DFT results

[r2SCAN] tetragonal Mn2CoZn (P4mm, tetragonal), at a pressure of 5 GPa: magnetization M = 2.05 Bohr magnetons per atom
[AM05+SOC] CoNi5 (P-6m2): magnetization M = 0.82 Bohr magnetons per atom
[HISS] Fe5Ni (P4/mmm) (remark: not the ground state): magnetization M = 2.60 Bohr magnetons per atom
[r2SCAN] hexagonal RbVCl3 (P63/mmc, hexagonal), lattice parameters set to CsVCl3 values: magnetization M = 0.60 Bohr magnetons per atom
[HSE06] ilmenite-type MnNiO3 (R-3, rhombohedral), (0001) plane strained biaxially by -3%: magnetization M = 0.20 Bohr magnetons per atom; vs experiment: unstrained MnNiO3 (R-3): saturation moment per atom 0.152 μB (0 K)
[PBEsol+SOC] Cs2MoF5 (P4/mmm) (remark: not the ground state): magnetization M = 0.37 Bohr magnetons per atom
[r2SCAN+rVV10] orthorhombic CuGeO3 (Pmma, orthorhombic), (001) plane strained biaxially by +1% (remark: not the ground state): magnetization M = 0.20 Bohr magnetons per atom
[AM05] tetragonal MnBeZn2O4 (I-42m, tetragonal): magnetization M = 0.62 Bohr magnetons per atom